Relaxed structures from a DFT study of interstitial O near the interface of orthorhombic Hf0.5Zr0.5O2(100) on amorphous SiO2

They can include metastable forms and reference structures, such as a clean host or a free molecule. Learned potentials proposed many of the starting structures, and made any amorphous part.

A periodic cell (Hf25O175Si37Zr25), relaxed in r2SCAN:
262
Lattice="11.3069 0 0 0.0483 11.343 0 0 0 25.8547" pbc="T T T"
O 11.105 10.364 0.004
O 6.74 0.98 0.168
O 2.817 6.075 0.178
O 7.312 8.855 0.189
O 9.287 1.87 0.277
O 0.201 6.663 0.444
O 2.371 10.944 0.364
O 4.782 4.012 0.456
Zr 2.457 1.869 0.934
Zr 9.104 4.09 0.94
Hf 1.07 4.912 0.906
Zr 11.338 8.627 1.066
Zr 4.673 5.818 1.217
Zr 6.879 10.626 1.31
Hf 10.487 0.645 1.445
Hf 5.921 2.737 1.398
Hf 8.246 7.387 1.371
Hf 3.573 9.585 1.361
O 4.264 1.506 1.782
O 10.916 3.659 1.822
O 8.826 10.765 1.76
O 6.616 6.143 1.899
O 1.884 8.483 1.865
O 2.053 3.451 2.415
O 0.98 1.108 2.472
O 7.73 3.312 2.452
O 9.947 7.941 2.501
O 5.354 10.162 2.517
O 8.932 5.612 2.571
O 4.228 7.96 2.587
O 11.081 10.238 2.647
O 3.322 5.619 2.7
O 6.517 1.053 2.764
O 7.487 8.71 2.9
O 0.77 6.104 2.976
O 3.029 10.735 3.05
O 9.822 1.617 3.137
O 5.33 3.938 3.055
Zr 0.298 2.874 3.625
Zr 2.453 7.325 3.577
Zr 4.689 0.572 3.704
Zr 7.085 5.107 3.657
Zr 9.315 9.702 3.687
Hf 7.992 1.821 4.035
Hf 3.461 4.103 4.029
Hf 10.339 6.313 3.984
Hf 5.681 8.586 3.987
Hf 1.244 10.902 4
O 3.493 2.003 4.458
O 10.348 4.242 4.508
O 5.85 6.539 4.479
O 1.27 8.796 4.493
O 8.11 11.093 4.52
O 0.522 1.302 5.044
O 9.592 8.099 5.026
O 7.322 3.552 5.091
O 2.769 5.837 5.14
O 5.078 10.347 5.066
O 1.7 3.574 5.232
O 8.497 5.835 5.214
O 3.966 8.096 5.237
O 6.182 1.297 5.332
O 10.741 10.396 5.253
O 4.704 4.265 5.73
O 0.183 6.522 5.728
O 6.992 8.815 5.664
O 2.487 11.091 5.717
O 9.186 2.017 5.78
Zr 2.327 1.819 6.3
Zr 9.134 4.097 6.305
Zr 4.592 6.362 6.288
Zr 0.104 8.628 6.259
Zr 6.884 10.891 6.3
Hf 10.391 0.64 6.623
Hf 8.153 7.425 6.586
Hf 3.669 9.691 6.618
Hf 5.887 2.896 6.679
Hf 1.386 5.151 6.661
O 6.457 6.235 7.108
O 1.951 8.555 7.124
O 4.164 1.742 7.184
O 10.976 3.976 7.167
O 8.71 10.837 7.171
O 0.851 1.136 7.61
O 9.913 7.964 7.637
O 7.654 3.445 7.741
O 3.172 5.664 7.711
O 5.431 10.242 7.672
O 8.807 5.701 7.846
O 11.064 10.222 7.824
O 2.018 3.401 7.941
O 4.304 7.991 7.855
O 6.559 1.169 7.978
O 7.535 8.572 8.321
O 9.791 1.754 8.435
O 5.262 3.958 8.43
O 0.774 6.273 8.352
O 3.086 10.821 8.377
Zr 6.965 5.238 8.924
Zr 2.529 7.448 8.889
Zr 9.242 9.747 8.891
Zr 4.773 0.654 8.973
Zr 0.198 2.9 8.963
Hf 10.233 6.438 9.188
Hf 1.239 10.838 9.151
Hf 5.723 8.722 9.294
Hf 7.956 1.946 9.364
Hf 3.441 4.06 9.356
O 5.708 6.625 9.682
O 1.222 8.778 9.65
O 10.322 4.371 9.828
O 3.548 1.983 9.99
O 8.304 11.29 9.973
O 0.651 1.226 10.117
O 9.626 8.171 10.239
O 2.739 5.843 10.27
O 5.171 10.477 10.271
O 7.316 3.723 10.43
O 8.428 5.998 10.412
O 10.734 10.397 10.371
O 3.908 8.226 10.541
O 6.206 1.473 10.634
O 1.618 3.562 10.634
O 7.045 8.967 10.941
O 11.327 6.564 11.03
O 4.676 4.319 11.056
O 2.276 10.849 11.127
O 9.181 2.224 11.159
Zr 2.2 1.567 11.522
Zr 9.058 4.303 11.515
Zr 4.469 6.428 11.457
Zr 0.162 8.686 11.461
Hf 10.018 0.429 11.678
Zr 6.766 10.979 11.694
Hf 8.26 7.583 11.846
Hf 1.249 5.283 11.866
Hf 5.921 3.068 12.118
O 6.404 6.413 12.159
O 1.862 8.248 12.295
Hf 3.382 9.536 12.323
O 10.88 4.009 12.531
O 0.292 1.495 12.615
O 8.492 11.126 12.605
O 3.027 5.826 12.85
O 9.91 8.211 12.894
O 3.496 0.994 12.971
O 8.793 5.835 13.018
O 11.001 10.354 12.963
O 6.111 1.291 13.146
O 5.2 10.406 13.114
O 7.457 3.839 13.246
O 4.632 7.783 13.184
O 1.906 3.296 13.274
Si 0.295 2.882 13.423
O 7.31 8.327 13.535
O 4.545 3.436 13.582
Si 6.123 7.281 13.574
Si 4.822 0.526 13.797
O 0.812 5.877 13.786
Si 10.356 9.303 14.036
Si 7.813 5.184 14.165
O 2.719 9.886 14.183
Si 2.292 6.141 14.337
Si 3.173 3.527 14.39
O 6.489 6.062 14.623
O 0.326 8.726 14.827
O 11.046 2.668 14.874
O 9.225 9.619 15.149
O 2.898 4.9 15.189
O 2.564 7.46 15.2
Si 1.896 8.942 15.188
O 4.785 0.701 15.421
O 2.862 2.357 15.471
O 8.67 4.993 15.517
O 0.352 0.263 16.005
Si 11.051 1.74 16.197
Si 4.106 1.857 16.37
O 5.042 3.194 16.54
O 9.492 7.354 16.461
O 9.49 1.565 16.58
Si 9.213 8.948 16.642
O 1.81 9.542 16.709
Si 9.392 5.769 16.757
O 10.787 4.994 17.047
Si 0.562 10.463 17.172
O 0.532 2.599 17.315
O 7.488 3.1 17.292
O 7.791 9.182 17.436
O 10.469 9.647 17.416
Si 6.037 3.615 17.749
Si 8.67 2.168 17.832
O 3.667 1.42 17.87
Si 11.068 3.785 18.106
O 6.107 5.183 18.174
O 8.642 5.58 18.165
O 0.881 11.252 18.548
O 8.022 0.948 18.649
O 9.715 3.075 18.69
Si 7.047 8.947 18.891
O 5.566 2.766 19.04
Si 7.336 5.841 19.049
O 5.422 9.065 19.131
Si 4.25 1.876 19.331
O 0.668 4.296 19.309
O 7.312 7.42 19.303
O 1.186 6.893 19.678
O 7.71 10.008 19.921
Si 8.392 0.102 19.971
Si 0.265 10.935 20.011
O 10.015 11.25 20.049
O 4.713 0.561 20.116
O 0.479 9.367 20.246
O 3.022 8.71 20.348
O 3.281 2.687 20.364
Si 1.105 5.416 20.351
O 7.452 5.132 20.492
Si 4.63 8.794 20.547
Si 1.505 8.195 20.602
O 2.568 5.108 20.936
O 0.907 0.503 21.135
O 5.039 4.436 21.124
O 7.956 0.978 21.236
O 5.147 7.452 21.291
Si 3.551 3.936 21.399
O 0.099 5.45 21.626
O 4.983 9.935 21.644
Si 4.653 0.166 21.688
Si 6.504 4.681 21.725
O 1.133 7.791 22.132
O 3.218 0.444 22.318
O 7.098 3.299 22.305
Si 7.184 1.698 22.427
Si 1.656 0.709 22.533
O 5.721 1.023 22.548
Si 0.438 6.483 22.833
O 6.342 5.813 22.88
Si 5.336 7.101 22.87
O 3.438 3.665 23.003
O 1.401 2.196 23.122
O 3.885 6.818 23.526
O 10.394 6.713 23.681
O 6.061 8.348 23.655
O 1.189 10.994 23.658
O 8.053 1.427 23.773
O 1.557 5.969 23.875
Si 2.543 2.865 24.099
Si 2.673 6.939 24.638
O 3.307 1.714 24.929
O 1.655 8.339 24.965
Si 5.9 8.597 25.237
Si 1.077 11.173 25.241
Si 7.899 1.867 25.293
Si 10.156 6.383 25.263
O 3.109 8.556 25.29
O 1.92 3.595 25.459
O 10.644 4.711 25.469
O 7.382 3.358 25.684
O 0.586 1.304 25.793
O 8.616 5.869 25.813
O 5.245 7.284 25.838
O 9.684 7.972 25.798
O 5.171 9.943 25.825

A periodic cell (Hf25O175Si37Zr25), relaxed in r2SCAN:
262
Lattice="11.3069 0 0 0.0483 11.343 0 0 0 25.8547" pbc="T T T"
O 6.691 1.088 0.163
O 2.649 6.157 0.189
O 4.631 7.866 0.237
O 9.257 1.906 0.293
O 7.1 8.827 0.338
O 2.364 10.87 0.353
O 4.772 4.164 0.472
O 0.069 6.624 0.455
Zr 9.045 4.114 0.937
Hf 0.973 4.888 0.914
Zr 2.418 1.861 0.956
Zr 0.078 8.634 0.956
Zr 4.542 5.983 1.178
Zr 6.838 10.744 1.287
Hf 10.468 0.644 1.422
Hf 5.86 2.817 1.379
Hf 8.226 7.429 1.4
Hf 3.588 9.55 1.394
O 8.786 10.765 1.729
O 4.244 1.56 1.787
O 10.855 3.667 1.831
O 6.487 6.246 1.837
O 1.893 8.481 1.915
O 7.68 3.328 2.425
O 2.01 3.459 2.419
O 0.952 1.118 2.465
O 9.97 7.94 2.494
O 5.351 10.133 2.482
O 8.839 5.644 2.577
O 11.074 10.248 2.615
O 6.496 1.055 2.747
O 3.335 5.621 2.693
O 4.163 7.982 2.749
O 0.748 6.075 2.972
O 7.515 8.665 3.003
O 3.031 10.758 3.037
O 9.792 1.614 3.129
O 5.315 3.897 3.104
Zr 0.261 2.88 3.634
Zr 7.021 5.125 3.641
Zr 2.396 7.323 3.633
Zr 4.671 0.583 3.697
Zr 9.315 9.7 3.667
Hf 7.969 1.83 4.025
Hf 3.441 4.099 4.029
Hf 10.303 6.335 3.97
Hf 5.685 8.587 4.017
Hf 1.228 10.909 3.987
O 3.472 2.002 4.457
O 10.316 4.256 4.497
O 5.832 6.538 4.501
O 1.267 8.824 4.509
O 8.096 11.099 4.514
O 0.504 1.305 5.036
O 9.584 8.115 5.036
O 7.307 3.58 5.075
O 2.76 5.826 5.145
O 5.065 10.358 5.054
O 1.677 3.573 5.235
O 8.476 5.854 5.213
O 10.732 10.407 5.244
O 6.167 1.314 5.322
O 3.967 8.092 5.316
O 4.678 4.264 5.739
O 0.186 6.54 5.701
O 6.964 8.825 5.713
O 2.474 11.098 5.713
O 9.163 2.029 5.771
Zr 2.311 1.819 6.301
Zr 9.109 4.114 6.294
Zr 4.577 6.359 6.318
Zr 0.085 8.644 6.266
Zr 6.871 10.903 6.295
Hf 10.368 0.648 6.615
Hf 8.143 7.433 6.592
Hf 3.654 9.697 6.628
Hf 5.87 2.905 6.676
Hf 1.363 5.156 6.661
O 6.444 6.247 7.122
O 1.93 8.57 7.14
O 4.15 1.749 7.184
O 10.957 3.985 7.159
O 8.694 10.842 7.171
O 0.828 1.143 7.602
O 9.902 7.971 7.643
O 7.636 3.455 7.735
O 3.147 5.671 7.719
O 5.417 10.251 7.673
O 8.794 5.708 7.847
O 11.046 10.232 7.822
O 2.001 3.406 7.946
O 4.28 8.001 7.898
O 6.546 1.177 7.975
O 0.754 6.282 8.347
O 7.527 8.574 8.346
O 9.774 1.761 8.43
O 5.245 3.969 8.431
O 3.07 10.84 8.385
Zr 6.952 5.245 8.928
Zr 2.51 7.452 8.902
Zr 9.226 9.755 8.895
Zr 4.761 0.66 8.972
Zr 0.183 2.905 8.959
Hf 1.222 10.845 9.148
Hf 10.217 6.449 9.19
Hf 5.712 8.726 9.304
Hf 7.942 1.952 9.359
Hf 3.426 4.065 9.364
O 5.699 6.629 9.698
O 1.209 8.789 9.658
O 10.313 4.38 9.824
O 3.539 1.989 9.996
O 8.287 11.295 9.974
O 0.646 1.234 10.113
O 9.615 8.181 10.247
O 2.73 5.848 10.279
O 5.161 10.486 10.271
O 7.307 3.726 10.428
O 8.417 6.005 10.411
O 10.72 10.407 10.37
O 6.196 1.48 10.638
O 1.608 3.568 10.642
O 3.9 8.23 10.572
O 11.319 6.571 11.03
O 7.027 8.972 10.963
O 9.175 2.229 11.149
O 4.666 4.32 11.063
O 2.262 10.851 11.134
Zr 2.191 1.569 11.526
Zr 9.052 4.306 11.506
Zr 4.463 6.429 11.473
Zr 0.15 8.696 11.463
Hf 10.005 0.436 11.677
Zr 6.753 10.985 11.696
Hf 1.237 5.289 11.87
Hf 8.25 7.587 11.852
Hf 5.914 3.069 12.121
O 6.4 6.403 12.173
O 1.844 8.25 12.306
Hf 3.368 9.536 12.325
O 10.873 4.012 12.528
O 0.282 1.499 12.612
O 8.481 11.136 12.608
O 3.012 5.826 12.857
O 9.903 8.216 12.899
O 3.482 0.992 12.982
O 8.795 5.835 13.006
O 10.993 10.361 12.96
O 5.188 10.401 13.112
O 6.094 1.29 13.153
O 7.463 3.832 13.24
O 4.63 7.765 13.212
O 1.899 3.289 13.29
Si 0.284 2.885 13.422
O 4.539 3.438 13.588
Si 6.124 7.265 13.592
O 7.309 8.314 13.552
Si 4.807 0.517 13.803
O 0.8 5.871 13.797
Si 10.351 9.312 14.034
Si 7.83 5.174 14.157
O 2.72 9.881 14.194
Si 2.28 6.137 14.346
Si 3.17 3.523 14.4
O 6.511 6.046 14.636
O 0.319 8.741 14.832
O 11.02 2.667 14.868
O 9.218 9.636 15.144
O 2.893 4.897 15.198
O 2.546 7.455 15.213
Si 1.89 8.942 15.195
O 4.773 0.674 15.43
O 2.876 2.359 15.492
O 8.723 4.974 15.484
O 0.365 0.262 15.972
Si 11.072 1.739 16.189
Si 4.119 1.842 16.382
O 9.534 7.358 16.415
O 5.093 3.151 16.533
O 9.528 1.544 16.622
Si 9.219 8.944 16.626
Si 9.451 5.771 16.705
O 1.802 9.542 16.719
O 10.849 5.012 17.028
Si 0.553 10.475 17.156
O 0.577 2.61 17.282
O 7.536 3.074 17.33
O 7.788 9.137 17.421
O 10.459 9.662 17.412
Si 6.074 3.587 17.742
O 3.692 1.434 17.898
Si 8.735 2.168 17.879
Si 11.139 3.802 18.085
O 6.131 5.17 18.109
O 8.682 5.586 18.097
O 0.856 11.314 18.509
O 8.11 0.955 18.727
O 9.788 3.104 18.695
Si 7.07 8.905 18.89
Si 7.372 5.808 18.973
O 5.599 2.778 19.06
O 5.455 9.043 19.199
O 0.769 4.302 19.276
O 7.324 7.373 19.292
Si 4.286 1.884 19.359
O 1.276 6.882 19.705
O 7.781 9.946 19.899
Si 8.46 0.035 20.003
Si 0.338 10.949 19.997
O 4.726 0.555 20.14
O 10.077 11.176 20.121
O 0.65 9.393 20.163
O 3.361 2.716 20.414
O 7.521 5.02 20.368
Si 1.157 5.402 20.361
O 3.116 8.617 20.529
Si 1.558 8.178 20.647
Si 4.72 8.781 20.649
O 2.595 5.103 21.017
O 0.983 0.528 21.109
O 5.111 4.483 21.239
O 7.987 0.825 21.305
O 5.338 7.472 21.381
Si 3.616 3.955 21.467
O 0.069 5.433 21.573
Si 4.685 0.177 21.718
Si 6.654 4.623 21.664
O 5.08 9.955 21.709
O 0.973 7.813 22.122
O 7.229 3.234 22.218
O 3.249 0.422 22.355
Si 7.234 1.645 22.435
Si 1.684 0.708 22.539
O 5.732 1.07 22.564
O 6.727 5.795 22.799
Si 0.285 6.487 22.789
Si 5.664 7.01 22.89
O 1.426 2.193 23.132
O 3.473 3.648 23.055
O 4.331 6.354 23.636
O 10.235 6.679 23.638
O 1.187 10.986 23.638
O 8.072 1.411 23.8
O 3.472 7.561 23.75
O 6.142 8.236 23.843
O 1.384 5.994 23.875
Si 2.547 2.864 24.131
Si 2.223 7.084 24.762
O 3.313 1.728 24.976
Si 10.042 6.392 25.245
O 1.486 8.448 25.163
Si 1.071 11.119 25.229
Si 7.882 1.923 25.292
Si 5.721 8.768 25.305
O 10.548 4.699 25.442
O 1.891 3.603 25.473
O 7.363 3.421 25.638
O 5.138 10.23 25.704
O 0.604 1.271 25.785
O 8.528 5.896 25.831
O 9.602 8.002 25.78
O 11.032 10.4 25.826

A periodic cell (Hf25O175Si37Zr25), relaxed in r2SCAN:
262
Lattice="11.3069 0 0 0.0483 11.343 0 0 0 25.8547" pbc="T T T"
O 6.713 1.076 0.178
O 9.3 1.852 0.235
O 2.917 5.945 0.172
O 5.019 7.609 0.234
O 0.368 6.794 0.325
O 7.313 8.85 0.264
O 4.934 4.133 0.388
O 2.643 11.008 0.631
Zr 2.446 1.885 0.926
Zr 9.12 4.12 0.932
Hf 1.106 4.98 0.964
Hf 3.611 9.184 1.044
Zr 11.321 8.664 1.126
Zr 4.686 5.816 1.329
Zr 6.844 10.696 1.282
Hf 10.479 0.643 1.444
Hf 5.924 2.782 1.368
Hf 8.272 7.404 1.407
O 4.248 1.664 1.826
O 10.922 3.66 1.81
O 8.809 10.758 1.755
O 6.637 6.205 1.87
O 1.866 8.445 1.881
O 7.704 3.329 2.426
O 2.039 3.435 2.435
O 5.342 10.083 2.419
O 0.95 1.119 2.457
O 9.971 7.949 2.533
O 8.933 5.618 2.578
O 11.072 10.257 2.639
O 3.222 5.601 2.681
O 4.182 7.912 2.65
O 6.492 1.029 2.75
O 0.722 6.099 2.947
O 5.303 4.073 2.994
O 7.518 8.671 2.974
O 9.791 1.627 3.112
O 3.029 10.742 3.079
Zr 4.603 0.525 3.63
Zr 0.278 2.872 3.619
Zr 2.426 7.339 3.625
Zr 7.088 5.133 3.656
Zr 9.296 9.716 3.706
Hf 7.955 1.82 4.025
Hf 3.441 4.095 4.031
Hf 10.327 6.315 4.011
Hf 5.674 8.606 3.973
Hf 1.267 10.906 3.98
O 3.51 2.007 4.477
O 10.338 4.25 4.513
O 5.837 6.545 4.468
O 1.243 8.807 4.491
O 8.101 11.102 4.525
O 0.517 1.304 5.034
O 9.582 8.107 5.045
O 5.077 10.352 5.045
O 7.304 3.567 5.061
O 2.763 5.83 5.137
O 1.689 3.574 5.235
O 8.486 5.843 5.219
O 6.195 1.308 5.343
O 3.951 8.1 5.252
O 10.723 10.403 5.256
O 4.698 4.268 5.72
O 0.197 6.535 5.719
O 6.967 8.819 5.678
O 2.47 11.094 5.734
O 9.174 2.025 5.761
Zr 2.317 1.817 6.298
Zr 9.118 4.094 6.303
Zr 4.585 6.365 6.287
Zr 0.085 8.648 6.268
Zr 6.863 10.902 6.298
Hf 10.377 0.647 6.613
Hf 8.136 7.438 6.591
Hf 3.66 9.695 6.616
Hf 5.868 2.892 6.671
Hf 1.376 5.149 6.667
O 6.443 6.241 7.106
O 1.939 8.562 7.124
O 4.149 1.748 7.195
O 10.961 3.985 7.165
O 8.694 10.846 7.172
O 0.832 1.145 7.609
O 9.902 7.968 7.64
O 7.633 3.446 7.726
O 3.16 5.669 7.707
O 5.414 10.248 7.672
O 8.791 5.703 7.844
O 11.05 10.23 7.823
O 2.003 3.406 7.946
O 4.291 7.995 7.862
O 6.539 1.171 7.991
O 0.761 6.277 8.349
O 7.521 8.577 8.328
O 9.772 1.765 8.428
O 5.245 3.964 8.43
O 3.073 10.826 8.385
Zr 6.947 5.238 8.92
Zr 2.516 7.451 8.887
Zr 9.226 9.756 8.891
Zr 4.755 0.656 8.979
Zr 0.183 2.903 8.963
Hf 1.224 10.845 9.149
Hf 10.217 6.442 9.184
Hf 5.709 8.725 9.297
Hf 7.94 1.946 9.361
Hf 3.429 4.06 9.36
O 1.211 8.784 9.647
O 5.696 6.627 9.685
O 10.307 4.376 9.821
O 3.535 1.986 10.002
O 8.292 11.294 9.978
O 0.635 1.23 10.121
O 9.61 8.175 10.236
O 2.728 5.845 10.27
O 5.158 10.479 10.274
O 7.301 3.721 10.42
O 8.412 6 10.406
O 10.719 10.402 10.365
O 3.894 8.227 10.55
O 1.603 3.566 10.639
O 6.193 1.471 10.651
O 7.029 8.971 10.947
O 11.314 6.568 11.023
O 4.66 4.318 11.064
O 2.259 10.851 11.133
O 9.171 2.229 11.152
Zr 2.181 1.57 11.53
Zr 9.043 4.303 11.503
Zr 4.455 6.428 11.462
Zr 0.146 8.689 11.451
Hf 10.001 0.434 11.673
Zr 6.746 10.979 11.706
Hf 8.244 7.581 11.84
Hf 1.235 5.29 11.866
Hf 5.9 3.059 12.122
O 6.39 6.41 12.161
O 1.84 8.245 12.297
Hf 3.36 9.532 12.323
O 10.869 4.017 12.52
O 0.27 1.502 12.623
O 8.476 11.138 12.609
O 3.01 5.832 12.855
O 9.897 8.206 12.884
O 10.985 10.353 12.949
O 3.472 0.997 12.983
O 8.779 5.832 13.008
O 5.174 10.402 13.117
O 6.083 1.286 13.169
O 7.443 3.831 13.229
O 4.619 7.775 13.195
O 1.894 3.297 13.282
Si 0.278 2.895 13.421
O 7.297 8.324 13.534
O 4.532 3.438 13.595
Si 6.113 7.275 13.577
Si 4.791 0.516 13.811
O 0.795 5.876 13.79
Si 10.334 9.305 14.019
Si 7.802 5.171 14.149
O 2.7 9.883 14.187
Si 2.273 6.145 14.343
Si 3.16 3.528 14.4
O 6.489 6.056 14.624
O 0.298 8.739 14.828
O 11.026 2.71 14.875
O 9.189 9.617 15.118
O 2.886 4.905 15.195
O 2.53 7.465 15.215
Si 1.868 8.95 15.193
O 4.734 0.664 15.439
O 2.851 2.366 15.489
O 8.673 4.948 15.486
O 0.321 0.283 15.926
Si 11.065 1.772 16.19
Si 4.073 1.825 16.396
O 9.481 7.335 16.403
O 9.519 1.584 16.616
O 5.061 3.117 16.58
Si 9.177 8.923 16.598
Si 9.397 5.75 16.705
O 1.758 9.572 16.71
O 10.802 5.007 17.02
Si 0.483 10.491 17.109
O 0.566 2.637 17.297
O 7.504 3.029 17.393
O 7.752 9.116 17.395
O 10.414 9.646 17.382
Si 6.035 3.514 17.809
O 3.604 1.412 17.9
Si 8.736 2.15 17.905
Si 11.111 3.824 18.101
O 8.63 5.549 18.096
O 6.085 5.09 18.201
O 0.658 0.035 18.44
O 8.161 0.9 18.732
O 9.781 3.095 18.722
Si 7.091 8.881 18.887
Si 7.343 5.767 19.01
O 5.553 2.648 19.091
O 5.497 9.09 19.225
O 0.702 4.403 19.287
O 7.284 7.34 19.273
Si 4.18 1.838 19.378
O 1.215 7.006 19.703
O 7.888 9.87 19.882
Si 8.446 0.008 20.043
Si 0.309 11.089 19.973
O 4.504 0.494 20.186
O 0.712 9.566 20.222
Si 1.163 5.511 20.339
O 10.064 11.26 20.293
O 3.283 2.732 20.413
O 7.531 5.033 20.432
O 3.142 8.668 20.44
Si 1.583 8.298 20.627
Si 4.737 8.791 20.65
O 1.028 0.819 20.896
O 2.643 5.194 20.886
O 5.093 4.459 21.129
O 7.775 0.751 21.285
Si 3.587 4.007 21.404
O 5.284 7.449 21.374
O 0.196 5.54 21.644
Si 6.595 4.6 21.674
Si 4.527 0.135 21.773
O 5.045 9.942 21.757
O 1.107 7.949 22.142
O 7.142 3.193 22.218
O 3.062 0.269 22.412
Si 1.551 0.83 22.412
Si 7.089 1.605 22.436
O 5.558 1.093 22.577
O 6.549 5.723 22.844
Si 0.489 6.607 22.836
Si 5.53 6.986 22.908
O 3.448 3.78 23.013
O 1.48 2.265 23.142
O 0.611 11.216 23.312
O 4.144 6.637 23.653
O 10.441 6.767 23.689
O 7.978 1.356 23.773
O 1.654 6.149 23.847
O 6.246 8.176 23.764
Si 2.607 2.945 24.132
Si 2.874 6.857 24.664
Si 0.804 11.241 24.908
O 3.448 1.882 24.989
O 2.396 10.848 25.042
O 2.711 8.364 25.199
Si 7.904 1.894 25.27
Si 10.219 6.448 25.277
Si 5.942 8.651 25.258
O 1.875 3.616 25.475
O 10.704 4.805 25.531
O 7.454 3.408 25.626
O 5.239 10.064 25.629
O 0.58 1.266 25.764
O 8.663 5.91 25.816
O 9.713 7.998 25.841
O 11.098 10.33 25.789
